- B2 ScRh, r2SCAN lattice parameters and atomic positions: HSE06 + Boltzmann transport with a constant relaxation time (remark: the same calculation in r2SCAN missed its lab check on Hall coefficients for a constant mean free path) ordinary weak-field Hall coefficient at 295 K (negative if electron-like) 4.28 ×10⁻¹⁰ m³/C
- trigonal platinum dibismuthide (space group P31m, #157), r2SCAN lattice parameters and atomic positions: LAK + Boltzmann transport with a constant mean free path (remark: the same calculation in r2SCAN missed its lab check; without dispersion, so weakly bound layers or chains may lie too far apart) ordinary weak-field Hall coefficient at 295 K (negative if electron-like) (field along a) 7.17 ×10⁻¹⁰ m³/C, ordinary weak-field Hall coefficient at 295 K (negative if electron-like) (field along c) 7.71 ×10⁻¹⁰ m³/C, ordinary weak-field Hall coefficient at 295 K (negative if electron-like) (averaged over directions) 7.35 ×10⁻¹⁰ m³/C